Relaxed structures from a DFT study of Al(N(CH3)2)I2 adsorbed on Al-terminated D023-ZrAl3(110)

They can include metastable forms and reference structures, such as a clean host or a free molecule. Learned potentials proposed many of the starting structures, and made any amorphous part.

A slab (Al67C2H6I2NZr18), relaxed in rev-vdW-DF2 with the first 48 atoms held:
96
Lattice="12.1265 0 0 -0.2084 12.1247 0 0 0 25" pbc="T T F"
Al 6.063 0 6
Al 0.993 1.01 6
Al 8.05 2.021 6
Al 2.979 3.031 6
Al 10.036 4.042 6
Al 4.966 5.052 6
Al -0.104 6.062 6
Al 6.952 7.073 6
Al 1.882 8.083 6
Al 8.938 9.094 6
Al 3.869 10.104 6
Al 10.925 11.114 6
Al 3.529 0.505 7.417
Zr 10.662 1.439 7.417
Zr 5.437 2.602 7.417
Al 0.444 3.537 7.417
Al 7.502 4.546 7.417
Zr 2.508 5.481 7.417
Zr 9.41 6.644 7.417
Al 4.416 7.579 7.417
Al 11.474 8.588 7.417
Zr 6.481 9.523 7.417
Zr 1.256 10.685 7.417
Al 8.389 11.62 7.417
Al 6.063 0 8.834
Al 0.993 1.01 8.834
Al 8.05 2.021 8.834
Al 2.979 3.031 8.834
Al 10.036 4.042 8.834
Al 4.966 5.052 8.834
Al -0.104 6.062 8.834
Al 6.952 7.073 8.834
Al 1.882 8.083 8.834
Al 8.938 9.094 8.834
Al 3.869 10.104 8.834
Al 10.925 11.114 8.834
Zr 3.451 0.581 10.25
Al 10.584 1.516 10.25
Al 5.515 2.525 10.25
Zr 0.522 3.46 10.25
Zr 7.423 4.623 10.25
Al 2.43 5.558 10.25
Al 9.488 6.567 10.25
Zr 4.495 7.502 10.25
Zr 11.396 8.665 10.25
Al 6.403 9.599 10.25
Al 1.334 10.608 10.25
Zr 8.467 11.543 10.25
Al 8.056 2.028 11.566
Al 10.027 4.044 11.635
Al -0.105 6.057 11.57
Al 1.886 8.083 11.584
Al 3.865 10.102 11.588
Al 5.852 12.123 11.589
Al 1.008 1.027 11.705
Al 2.972 3.026 11.693
Al 4.982 5.067 11.729
Al 6.939 7.053 11.724
Al 8.945 9.099 11.71
Al 10.911 11.1 11.716
Zr 5.449 2.588 13.042
Zr 2.505 5.496 13.049
Zr 6.461 9.523 13.05
Zr 10.639 1.45 13.061
Zr 9.427 6.64 13.051
Zr 1.246 10.685 13.06
Al 3.451 0.588 13.338
Al 0.507 3.493 13.336
Al 7.486 4.575 13.403
Al 4.479 7.517 13.418
Al 11.413 8.644 13.391
Al 8.452 11.515 13.362
Al 7.997 1.956 14.186
Al -0.085 6.11 14.205
Al 1.888 8.095 14.234
Al 3.855 10.115 14.246
Al 5.835 12.109 14.245
Al 10.064 4.157 14.424
Al 6.949 7.044 14.542
Al 8.938 9.083 14.523
Al 0.931 0.918 14.585
Al 3.045 3.089 14.563
Al 5.001 5.064 14.551
Al 10.918 11.061 14.575
Al 10.417 1.746 15.764
N 10.168 3.593 16.381
H 8.057 3.334 16.61
H 0.093 4.124 16.59
I 2.114 1.851 16.902
C 8.906 3.812 17.127
C 11.269 4.237 17.129
H 8.692 4.892 17.204
H 11.062 5.315 17.259
I 10.189 0.107 17.741
H 8.979 3.385 18.142
H 11.38 3.779 18.127

A slab (Al67C2H6I2NZr18), relaxed in rev-vdW-DF2 with the first 48 atoms held:
96
Lattice="12.1265 0 0 -0.2084 12.1247 0 0 0 25" pbc="T T F"
Al 6.063 0 6
Al 0.993 1.01 6
Al 8.05 2.021 6
Al 2.979 3.031 6
Al 10.036 4.042 6
Al 4.966 5.052 6
Al -0.104 6.062 6
Al 6.952 7.073 6
Al 1.882 8.083 6
Al 8.938 9.094 6
Al 3.869 10.104 6
Al 10.925 11.114 6
Al 3.529 0.505 7.417
Zr 10.662 1.439 7.417
Zr 5.437 2.602 7.417
Al 0.444 3.537 7.417
Al 7.502 4.546 7.417
Zr 2.508 5.481 7.417
Zr 9.41 6.644 7.417
Al 4.416 7.579 7.417
Al 11.474 8.588 7.417
Zr 6.481 9.523 7.417
Zr 1.256 10.685 7.417
Al 8.389 11.62 7.417
Al 6.063 0 8.834
Al 0.993 1.01 8.834
Al 8.05 2.021 8.834
Al 2.979 3.031 8.834
Al 10.036 4.042 8.834
Al 4.966 5.052 8.834
Al -0.104 6.062 8.834
Al 6.952 7.073 8.834
Al 1.882 8.083 8.834
Al 8.938 9.094 8.834
Al 3.869 10.104 8.834
Al 10.925 11.114 8.834
Zr 3.451 0.581 10.25
Al 10.584 1.516 10.25
Al 5.515 2.525 10.25
Zr 0.522 3.46 10.25
Zr 7.423 4.623 10.25
Al 2.43 5.558 10.25
Al 9.488 6.567 10.25
Zr 4.495 7.502 10.25
Zr 11.396 8.665 10.25
Al 6.403 9.599 10.25
Al 1.334 10.608 10.25
Zr 8.467 11.543 10.25
Al 6.054 0.002 11.635
Al 8.049 2.016 11.57
Al 10.04 4.042 11.584
Al 12.018 6.06 11.588
Al 1.879 8.081 11.588
Al 3.875 10.111 11.566
Al 1.009 1.026 11.729
Al 2.967 3.012 11.724
Al 4.972 5.057 11.709
Al 6.938 7.058 11.716
Al 8.953 9.11 11.705
Al 10.918 11.109 11.693
Zr 10.659 1.455 13.049
Zr 2.488 5.482 13.05
Zr 1.268 10.671 13.042
Zr 5.455 2.598 13.051
Zr 9.4 6.643 13.06
Zr 6.459 9.533 13.061
Al 11.396 8.671 13.338
Al 8.452 11.576 13.336
Al 3.513 0.534 13.403
Al 0.506 3.475 13.418
Al 7.44 4.603 13.392
Al 4.479 7.474 13.362
Al 8.068 2.069 14.205
Al 10.041 4.053 14.233
Al 12.009 6.074 14.246
Al 1.862 8.068 14.245
Al 3.816 10.039 14.186
Al 6.091 0.115 14.425
Al 2.976 3.003 14.542
Al 4.965 5.042 14.523
Al 1.028 1.023 14.551
Al 6.945 7.021 14.575
Al 8.877 9.001 14.585
Al 10.991 11.172 14.562
Al 6.237 9.829 15.762
N 5.987 11.675 16.381
H 8.247 0.083 16.587
H 3.877 11.416 16.611
I 10.062 9.934 16.902
C 7.298 0.194 17.129
C 4.727 11.893 17.129
H 4.721 0.848 17.208
H 7.089 1.271 17.261
I 6.011 8.185 17.737
H 4.799 11.464 18.142
H 7.202 11.858 18.126

A slab (Al67C2H6I2NZr18), relaxed in rev-vdW-DF2 with the first 48 atoms held:
96
Lattice="12.1265 0 0 -0.2084 12.1247 0 0 0 25" pbc="T T F"
Al 6.063 0 6
Al 0.993 1.01 6
Al 8.05 2.021 6
Al 2.979 3.031 6
Al 10.036 4.042 6
Al 4.966 5.052 6
Al -0.104 6.062 6
Al 6.952 7.073 6
Al 1.882 8.083 6
Al 8.938 9.094 6
Al 3.869 10.104 6
Al 10.925 11.114 6
Al 3.529 0.505 7.417
Zr 10.662 1.439 7.417
Zr 5.437 2.602 7.417
Al 0.444 3.537 7.417
Al 7.502 4.546 7.417
Zr 2.508 5.481 7.417
Zr 9.41 6.644 7.417
Al 4.416 7.579 7.417
Al 11.474 8.588 7.417
Zr 6.481 9.523 7.417
Zr 1.256 10.685 7.417
Al 8.389 11.62 7.417
Al 6.063 0 8.834
Al 0.993 1.01 8.834
Al 8.05 2.021 8.834
Al 2.979 3.031 8.834
Al 10.036 4.042 8.834
Al 4.966 5.052 8.834
Al -0.104 6.062 8.834
Al 6.952 7.073 8.834
Al 1.882 8.083 8.834
Al 8.938 9.094 8.834
Al 3.869 10.104 8.834
Al 10.925 11.114 8.834
Zr 3.451 0.581 10.25
Al 10.584 1.516 10.25
Al 5.515 2.525 10.25
Zr 0.522 3.46 10.25
Zr 7.423 4.623 10.25
Al 2.43 5.558 10.25
Al 9.488 6.567 10.25
Zr 4.495 7.502 10.25
Zr 11.396 8.665 10.25
Al 6.403 9.599 10.25
Al 1.334 10.608 10.25
Zr 8.467 11.543 10.25
Al 6.067 0 11.584
Al 8.046 2.019 11.588
Al 10.033 4.039 11.588
Al -0.098 6.069 11.566
Al 1.873 8.085 11.635
Al 3.868 10.099 11.57
Al 0.999 1.016 11.709
Al 2.966 3.017 11.716
Al 4.98 5.068 11.705
Al 6.945 7.067 11.693
Al 8.954 9.109 11.729
Al 10.912 11.095 11.724
Zr 10.642 1.44 13.05
Zr 9.421 6.63 13.042
Zr 6.478 9.538 13.049
Zr 5.427 2.602 13.061
Zr 2.486 5.491 13.062
Zr 1.273 10.681 13.051
Al 7.423 4.63 13.338
Al 4.479 7.534 13.336
Al 3.467 0.561 13.391
Al 0.506 3.432 13.362
Al 11.458 8.617 13.402
Al 8.451 11.559 13.418
Al 6.068 0.012 14.234
Al 8.036 2.032 14.246
Al 10.015 4.026 14.245
Al 11.969 5.997 14.185
Al 3.887 10.152 14.206
Al 1.909 8.199 14.424
Al 0.992 1 14.523
Al 10.921 11.086 14.542
Al 2.972 2.979 14.575
Al 4.904 4.96 14.585
Al 7.018 7.131 14.562
Al 8.973 9.106 14.551
Al 2.263 5.789 15.764
N 2.01 7.635 16.381
H -0.1 7.372 16.606
H 4.061 8.165 16.595
I 6.085 5.894 16.902
C 0.746 7.853 17.124
C 3.109 8.28 17.131
H 0.529 8.933 17.198
H 2.902 9.359 17.257
I 2.036 4.147 17.74
H 0.817 7.429 18.14
H 3.216 7.824 18.13

A slab (Al67C2H6I2NZr18), relaxed in rev-vdW-DF2 with the first 48 atoms held:
96
Lattice="12.1265 0 0 -0.2084 12.1247 0 0 0 25" pbc="T T F"
Al 6.063 0 6
Al 0.993 1.01 6
Al 8.05 2.021 6
Al 2.979 3.031 6
Al 10.036 4.042 6
Al 4.966 5.052 6
Al -0.104 6.062 6
Al 6.952 7.073 6
Al 1.882 8.083 6
Al 8.938 9.094 6
Al 3.869 10.104 6
Al 10.925 11.114 6
Al 3.529 0.505 7.417
Zr 10.662 1.439 7.417
Zr 5.437 2.602 7.417
Al 0.444 3.537 7.417
Al 7.502 4.546 7.417
Zr 2.508 5.481 7.417
Zr 9.41 6.644 7.417
Al 4.416 7.579 7.417
Al 11.474 8.588 7.417
Zr 6.481 9.523 7.417
Zr 1.256 10.685 7.417
Al 8.389 11.62 7.417
Al 6.063 0 8.834
Al 0.993 1.01 8.834
Al 8.05 2.021 8.834
Al 2.979 3.031 8.834
Al 10.036 4.042 8.834
Al 4.966 5.052 8.834
Al -0.104 6.062 8.834
Al 6.952 7.073 8.834
Al 1.882 8.083 8.834
Al 8.938 9.094 8.834
Al 3.869 10.104 8.834
Al 10.925 11.114 8.834
Zr 3.451 0.581 10.25
Al 10.584 1.516 10.25
Al 5.515 2.525 10.25
Zr 0.522 3.46 10.25
Zr 7.423 4.623 10.25
Al 2.43 5.558 10.25
Al 9.488 6.567 10.25
Zr 4.495 7.502 10.25
Zr 11.396 8.665 10.25
Al 6.403 9.599 10.25
Al 1.334 10.608 10.25
Zr 8.467 11.543 10.25
Al 6.066 0.005 11.588
Al 8.045 2.019 11.589
Al 10.043 4.04 11.589
Al -0.101 6.07 11.564
Al 1.874 8.082 11.6
Al 3.866 10.104 11.586
Al 0.991 1.004 11.681
Al 2.974 3.025 11.692
Al 4.982 5.072 11.723
Al 6.962 7.078 11.683
Al 8.962 9.114 11.725
Al 10.909 11.091 11.724
Zr 10.637 1.438 13.034
Zr 9.439 6.63 13.04
Zr 6.477 9.548 13.038
Zr 1.269 10.666 13.046
Zr 5.431 2.613 13.075
Zr 2.497 5.484 13.077
Al 0.502 3.444 13.322
Al 3.458 0.56 13.412
Al 7.445 4.617 13.441
Al 4.494 7.516 13.367
Al 11.445 8.622 13.413
Al 8.452 11.557 13.414
Al 6.059 0.012 14.243
Al 8.042 2.021 14.245
Al 10.037 4.026 14.242
Al 12.012 6.016 14.215
Al 3.875 10.111 14.234
Al 1.894 8.095 14.333
Al 7.001 7.114 14.443
Al 0.955 0.992 14.461
Al 2.966 2.995 14.518
Al 8.968 9.106 14.544
Al 10.915 11.086 14.547
Al 5.022 5.07 14.652
Al 2.621 5.455 15.928
H 4.572 7.604 16.413
N 4.516 5.474 16.566
H 4.83 3.438 17.117
C 4.934 6.799 17.07
H 6.038 6.862 17.119
I 1.39 7.464 17.238
I 1.755 3.221 17.25
C 5.049 4.446 17.491
H 6.146 4.556 17.568
H 4.535 6.973 18.084
H 4.612 4.554 18.497

A slab (Al67C2H6I2NZr18), relaxed in rev-vdW-DF2 with the first 48 atoms held:
96
Lattice="12.1265 0 0 -0.2084 12.1247 0 0 0 25" pbc="T T F"
Al 6.063 0 6
Al 0.993 1.01 6
Al 8.05 2.021 6
Al 2.979 3.031 6
Al 10.036 4.042 6
Al 4.966 5.052 6
Al -0.104 6.062 6
Al 6.952 7.073 6
Al 1.882 8.083 6
Al 8.938 9.094 6
Al 3.869 10.104 6
Al 10.925 11.114 6
Al 3.529 0.505 7.417
Zr 10.662 1.439 7.417
Zr 5.437 2.602 7.417
Al 0.444 3.537 7.417
Al 7.502 4.546 7.417
Zr 2.508 5.481 7.417
Zr 9.41 6.644 7.417
Al 4.416 7.579 7.417
Al 11.474 8.588 7.417
Zr 6.481 9.523 7.417
Zr 1.256 10.685 7.417
Al 8.389 11.62 7.417
Al 6.063 0 8.834
Al 0.993 1.01 8.834
Al 8.05 2.021 8.834
Al 2.979 3.031 8.834
Al 10.036 4.042 8.834
Al 4.966 5.052 8.834
Al -0.104 6.062 8.834
Al 6.952 7.073 8.834
Al 1.882 8.083 8.834
Al 8.938 9.094 8.834
Al 3.869 10.104 8.834
Al 10.925 11.114 8.834
Zr 3.451 0.581 10.25
Al 10.584 1.516 10.25
Al 5.515 2.525 10.25
Zr 0.522 3.46 10.25
Zr 7.423 4.623 10.25
Al 2.43 5.558 10.25
Al 9.488 6.567 10.25
Zr 4.495 7.502 10.25
Zr 11.396 8.665 10.25
Al 6.403 9.599 10.25
Al 1.334 10.608 10.25
Zr 8.467 11.543 10.25
Al 6.066 0.005 11.588
Al 8.045 2.019 11.589
Al 10.043 4.04 11.589
Al -0.101 6.07 11.564
Al 1.874 8.082 11.6
Al 3.866 10.104 11.586
Al 0.991 1.004 11.681
Al 2.974 3.026 11.692
Al 4.982 5.071 11.723
Al 6.962 7.078 11.683
Al 8.962 9.114 11.725
Al 10.909 11.091 11.724
Zr 10.637 1.438 13.034
Zr 9.439 6.63 13.04
Zr 6.477 9.548 13.038
Zr 1.269 10.666 13.046
Zr 5.431 2.613 13.075
Zr 2.497 5.484 13.078
Al 0.501 3.444 13.322
Al 3.458 0.56 13.412
Al 7.445 4.617 13.441
Al 4.494 7.516 13.368
Al 11.446 8.621 13.413
Al 8.452 11.557 13.415
Al 6.059 0.012 14.242
Al 8.042 2.021 14.245
Al 10.037 4.026 14.242
Al 12.012 6.015 14.215
Al 3.875 10.111 14.233
Al 1.894 8.095 14.333
Al 7.001 7.114 14.443
Al 0.955 0.992 14.461
Al 2.964 2.994 14.518
Al 8.968 9.106 14.544
Al 10.915 11.086 14.547
Al 5.022 5.069 14.652
Al 2.622 5.456 15.93
H 4.58 7.6 16.42
N 4.518 5.469 16.567
H 4.827 3.431 17.116
C 4.941 6.793 17.073
H 6.046 6.852 17.119
I 1.4 7.473 17.237
I 1.75 3.23 17.254
C 5.048 4.439 17.491
H 6.145 4.546 17.568
H 4.545 6.964 18.089
H 4.611 4.546 18.497
